{"formula": "a-InGaZnO4 terminated by OH at an areal density of 6.9 nm⁻²", "case": "band of the O-H stretch of OH bonded to Ga and In (one mode per cell) at the reacting site before the step O-H* + O-HfCl3* → (O)2HfCl2* + HCl (earlier: HfCl4 binds at O-H and loses Cl as HCl), 1.2 nm² supercell", "xc": "rev-vdW-DF2", "remark": "not checked against measurements; one small patch, and a learned potential made the glass", "IR intensity per cell with the field normal to the surface [km/mol]": 19}
{"formula": "a-SiO2 terminated by OH at an areal density of 4.1 nm⁻²", "case": "band of the antisymmetric Si-C stretch of CH3 bonded to Si (mixed with the rock of CH3 bonded to Si; motion of the slab's own bonds; 2 modes per cell) at the reacting site after the step O-H* + SiMe3Cl → O-SiMe3* + HCl, 1.5 nm² supercell", "xc": "GGA-PBEsol", "remark": "not checked against measurements; one small patch, and a learned potential made the glass; the product may have lower forms; less sure, as it couples to atoms that were held", "IR intensity per cell with the field normal to the surface [km/mol]": 26}